First-principles data

[DFT-HSE06] RbMn2Cl5 (Cmcm): calculated E_g^dir = 5.18 eV
[r2SCAN+rVV10] C9H10EuN3O9 (P-1): effective electron mass at 2° to the [10−1] direction = 6.6 m₀
[r2SCAN+U] TiTaO4 (Cmmm): Néel temperature = 29 K, mean-field critical temperature = 77 K, θ_CW = -83 K
[DFT-r2SCAN] Sc4IrZnGa2 (R-3m): bulk modulus B = 101 GPa
[DFT-r2SCAN] Gd3Lu5O12 (P1): hole effective mass m_h* at 8° from [100] = 3.6 m₀, hole effective mass m_h* at 8° to the [01−1] axis = 5.8 m₀, hole effective mass m_h* at 22° to the [111] axis = 6.3 m₀
[DFT-HSE06] Tl2Np2TiSe6 (C2/m): calculated E_g^dir = 0.82 eV
[r2SCAN+rVV10] C30H28CuN8O6S2 (P-1): m*_e (∥ layers) = 25 m₀, electron density-of-states effective mass = 11 m₀, effective density of states in the conduction band at room temperature = 9.1e+20 per cm³, separation between the lowest conduction band and the next one of the same spin = 0.01 eV, E_CBM(opposite spin) − E_CBM = 0.03 eV, effective mass of holes = 9.7 m₀
[DFT-r2SCAN] NaSc(BH4)4 (Cmcm): hole effective mass along [100] = 4.0 m₀, hole effective mass along [001] = 4.0 m₀, hole eff. mass (b direction) = 4.5 m₀